First-principles data

Crystal & System & Functional & Remark & Result \\
\hline
amorphous HfO2 with 6.7 OH per nm² & reaction C7H5O2* + H* → PhCOOH at a full inhibitor layer of benzoic acid (bound by PhCOOH + OH* → C7H5O2* + H2O; 5.0 per nm²), 1.19 nm² cell & transition-state theory on HSE06-D3(BJ)//r²SCAN+rVV10 & r2SCAN+rVV10 missed its lab check on layers' densities and losses; one patch of a glass that a learned potential made; the loss may only thin the layer & log10 of net reaction events per site per second at 150 °C, disregarding competing reactions -0.3; log10 of net reaction events per site per second at 250 °C, disregarding competing reactions 3.5; log10 of net reaction events per site per second at 350 °C, disregarding competing reactions 6.0; log10 of net reaction events per site per second at 450 °C, disregarding competing reactions 7.7 \\
model of the native oxide film on cobalt, wurtzite CoO(0001) with bridging OH at a surface density of 5.7 nm⁻² & reaction MoCl5 → MoCl4* + Cl* at a full inhibitor layer of 3-hexyne (bound by hexyne + H* → C6H11*; 2.8 per nm²), less one molecule per cell,, 1.40 nm² supercell, gas pressure 10 Pa & transition-state theory on r²SCAN+rVV10 & not checked against measurements; a surface atom is drawn up, over an unknown barrier; the product can fall back, so it assumes a further step that takes 1 s; with estimated vibrations & log10 of net reaction events per site per second at 250 °C, disregarding competing reactions 1.0; log10 of net reaction events per site per second at 400 °C, disregarding competing reactions 0.9; log10 of net reaction events per site per second at 550 °C, disregarding competing reactions 0.8 \\
clean copper (111) surface & reaction Hf(NMe2)4 → Hf(NMe2)3* + NMe2* (Hf(NMe2)4 = tetrakis(dimethylamido)hafnium) at a full inhibitor layer of octylphosphonic acid (bound by OctPO3H2 → PC8H18O3* + ½ H2; 5.4 per nm²), 1.48 nm² supercell, gas pressure 10 Pa & transition-state theory on optB88-vdW//r²SCAN+rVV10 & not checked against measurements; a surface atom is drawn up, over an unknown barrier; from a constrained structure, not a true saddle; its electronic state is in doubt; the final products' energy is unknown; the inhibitors move aside, over an unknown barrier; with estimated vibrations & log10 of net reaction events per site per second at 150 °C, disregarding competing reactions -49.0; log10 of net reaction events per site per second at 250 °C, disregarding competing reactions -40.7; log10 of net reaction events per site per second at 350 °C, disregarding competing reactions -35.0 \\
clean TiN (100) facet & reaction ZnEt2 → ZnEt* + Et* (ZnEt2 = diethylzinc) at a full inhibitor layer of aniline (bound by aniline → C6H6N* + ½ H2; 4.5 per nm²), less one molecule per cell,, 1.78 nm² supercell, gas pressure 10 Pa & transition-state theory on rev-vdW-DF2//r²SCAN+rVV10 & not checked against measurements; its electronic state is in doubt; the product can fall back, so it assumes a further step that takes 1 s; with estimated vibrations & log10 of net reaction events per site per second at 150 °C, disregarding competing reactions -7.9; log10 of net reaction events per site per second at 250 °C, disregarding competing reactions -9.0; log10 of net reaction events per site per second at 350 °C, disregarding competing reactions -9.7 \\
clean NiAl (110) facet & reaction HfCl4 → HfCl3* + Cl* at a full inhibitor layer of butanethiol (bound by BuSH → C4H9S* + ½ H2; 6.5 per nm²), less one molecule per cell,, 0.92 nm² supercell, gas pressure 10 Pa & transition-state theory on r²SCAN+rVV10 & not checked against measurements; the product can fall back, so it assumes a further step that takes 1 s; the reference layer relaxed to a lower form; with estimated vibrations & log10 of net reaction events per site per second at 150 °C, disregarding competing reactions -13.0; log10 of net reaction events per site per second at 250 °C, disregarding competing reactions -10.7; log10 of net reaction events per site per second at 350 °C, disregarding competing reactions -10.4 \\
(0001)-oriented Ru with a (2×2) superstructure of hcp-bound O (one O per four surface Ru atoms) & reaction Hf(OtBu)4 → C16H35HfO4* + H* (by C-H scission, on the surface's metal atoms; Hf(OtBu)4 = tetrakis(tert-butoxo)hafnium), 1.76 nm² supercell, gas pressure 10 Pa & transition-state theory on rev-vdW-DF2//r²SCAN+rVV10 & this method missed its lab check on sticking probabilities; assumes that the H is carried off; includes a rearrangement of the surface; other bonds change too; with estimated vibrations & log10 of net reaction events per site per second at 150 °C, disregarding competing reactions 4.1; log10 of net reaction events per site per second at 250 °C, disregarding competing reactions 3.1; log10 of net reaction events per site per second at 350 °C, disregarding competing reactions 1.5; log10 of net reaction events per site per second at 450 °C, disregarding competing reactions 0.3 \\
disordered RuO$_2$/Ru(0001) with 3.8 OH nm⁻², a stand-in for ruthenium's native oxide & reaction [C4H10O3P]H* + Ru(EtCp)2 → [C4H10O3P]Ru(EtCp)* + EtCpH (Ru(EtCp)2 = bis(ethylcyclopentadienyl)ruthenium) at a full inhibitor layer of butylphosphonic acid (bound by BuPO3H2 + OH* → PC4H10O3* + H2O; 3.8 per nm²), 1.57 nm² supercell, gas pressure 10 Pa & transition-state theory on rev-vdW-DF2//r²SCAN+rVV10 & not checked against measurements; a spectator ligand has slipped on or left its metal; from a constrained structure, not a true saddle; its electronic state is in doubt; one patch of a glass that a learned potential made; with estimated vibrations & log10 of net reaction events per site per second at 150 °C, disregarding competing reactions -28.0; log10 of net reaction events per site per second at 250 °C, disregarding competing reactions -22.9; log10 of net reaction events per site per second at 350 °C, disregarding competing reactions -19.3 \\
amorphous Al2O3 with 7.2 OH per nm² & reaction [C6H5N]H* + ZnEt2 → [C6H5N]ZnEt* + C2H6 (ZnEt2 = diethylzinc) at a full inhibitor layer of aniline (bound by aniline + OH* → C6H6N* + H2O; 4.5 per nm²), less one molecule per cell,, 1.11 nm² cell, gas at 10 Pa & transition-state theory on ωB97M-V//r²SCAN+rVV10 & not checked against measurements; an unconfirmed saddle; crowded by its periodic images; one patch of a glass that a learned potential made; the separated products may be too high; the slab has a lower form; with estimated vibrations & log10 of net reaction events per site per second at 150 °C, disregarding competing reactions -11.9; log10 of net reaction events per site per second at 250 °C, disregarding competing reactions -10.0; log10 of net reaction events per site per second at 350 °C, disregarding competing reactions -8.7 \\
Si(100)-(2×1) surface with one NH$_2$ and one H per dimer and all NH$_2$ groups aligned on one side of the row & reaction N-H* + MoO2Cl2 → N-MoO2Cl* + HCl, 1.18 nm² supercell, gas pressure 10 Pa & transition-state theory on HSE06-D3(BJ)//r²SCAN+rVV10 & r2SCAN+rVV10 missed its lab check on sticking probabilities; the adsorbed by-product has given its proton to another atom & log10 of net reaction events per site per second at 150 °C, disregarding competing reactions 4.2; log10 of net reaction events per site per second at 250 °C, disregarding competing reactions 4.1; log10 of net reaction events per site per second at 350 °C, disregarding competing reactions 3.9; log10 of net reaction events per site per second at 450 °C, disregarding competing reactions 3.5 \\
amorphous MoO3 with 4.1 OH per nm² (a model of molybdenum's native oxide), carrying the product of O-H* + Ru(C6H6)(chd) → O-Ru(C6H6)(chd·H)* & reaction Ru(C6H6)(chd·H)* + H2 → Ru(chd·H)(H2)* + C6H6, 1.46 nm² supercell, gas pressure 10 Pa & transition-state theory on rev-vdW-DF2//r²SCAN+rVV10 & not checked against measurements; a lower path may exist; from a constrained structure, not a true saddle; its electronic state is in doubt; one patch of a glass that a learned potential made; the precursor's own reaction is doubtful; with estimated vibrations & log10 of net reaction events per site per second at 150 °C, disregarding competing reactions -14.9; log10 of net reaction events per site per second at 250 °C, disregarding competing reactions -11.5; log10 of net reaction events per site per second at 350 °C, disregarding competing reactions -9.2; log10 of net reaction events per site per second at 450 °C, disregarding competing reactions -7.6 \\
O-MoO$_2$(acac)*-modified a-Ta$_2$O$_5$ (4.7 OH per square nanometre), the chemisorbed product of O-H* + MoO$_2$(acac)2 → O-MoO$_2$(acac)* + Hacac & reaction MoO2(acac)* + H2 → MoHO(OH)(acac)*, 1.27 nm² supercell, gas pressure 10 Pa & transition-state theory on r²SCAN+rVV10 & not checked against measurements; one patch of a glass that a learned potential made; the precursor's own reaction is doubtful; the product can fall back, so it assumes a further step that takes 1 s; the reference surface relaxed to a lower form; the slab has a lower form; with estimated vibrations & log10 of net reaction events per site per second at 150 °C, disregarding competing reactions -20.6; log10 of net reaction events per site per second at 250 °C, disregarding competing reactions -18.8; log10 of net reaction events per site per second at 350 °C, disregarding competing reactions -17.6; log10 of net reaction events per site per second at 450 °C, disregarding competing reactions -16.7 \\
clean tungsten (110) surface & reaction [C6H5N]H* + Ta(NtBu)(NMe2)3 → [C6H5N]Ta(NtBu)(NMe2)2* + HNMe2 (Ta(NtBu)(NMe2)3 = (tert-butylimido)tris(dimethylamido)tantalum) at a full inhibitor layer of aniline (bound by aniline → C6H6N* + ½ H2; 2.7 per nm²), 1.48 nm² supercell, gas pressure 10 Pa & transition-state theory on r²SCAN+rVV10 & not checked against measurements; with estimated vibrations & log10 of net reaction events per site per second at 150 °C, disregarding competing reactions -10.5; log10 of net reaction events per site per second at 250 °C, disregarding competing reactions -9.8; log10 of net reaction events per site per second at 350 °C, disregarding competing reactions -9.3 \\